First-principles data

formula  case  functional  remark  ¹⁷O QCC (C_Q) [MHz]
a-InGaZnO4  O atom (bonded to 1 In and 3 Zn; 3.98 Å from the defect) at an O vacancy (charge +2; the missing O was bonded to 2 In and 2 Zn; nearest metals Zn at 2.2 Å, In at 2.3 Å, In at 2.4 Å, Zn at 2.5 Å and Zn at 3.4 Å)  LAK on r²SCAN geometries  such values missed their lab check; a learned potential made the glass  3.09